Computed values

Heusler TmPd2Sn, Sn-site Sb (Sb_Sn), 1 in 8; DFT (PBEsol); lattice constant a 6.669 Å; mean distance from the doped site to its 8 nearest neighbours 2.921 Å; change in volume per atom 0.051 %
A15 Nb3Rh, Rh-site Co (Co_Rh), 1 in 8; hybrid DFT (HSE06); density of states within about 0.4 eV of the Fermi level 0.562 states/eV per atom